First-principles data

* L12 CuAu$_3$, element: Au: r2SCAN, with a core hole mean Au 4f7/2 BE (with core hole) 84.10 eV, site-to-site spread in Au 4f7/2 binding energy (max − min) 0.00 eV
* LaAuSb$_2$ [P4/nmm, No. 129], element: Au: r2SCAN, with a core hole mean Au 4f7/2 BE (with core hole) 84.32 eV, site-to-site spread in Au 4f7/2 binding energy (max − min) 0.00 eV
* CsAu$_3$ [I4$_1$22, No. 98], element: Au: r2SCAN, with a core hole mean Au 4f7/2 BE (with core hole) 83.97 eV, site-to-site spread in Au 4f7/2 binding energy (max − min) 0.01 eV